Simulation summary

When the gas-phase reaction SiMe2(OMe)2 + H2O → SiMe2(OH)(OMe) + MeOH is calculated with CCSD(T)//PBE0-D3(BJ) (remark: not checked against measurements; the barrier from the reactants' complex may be much higher), the activation enthalpy at 298 K (one step, from separated reactants) is 109.0 kJ/mol.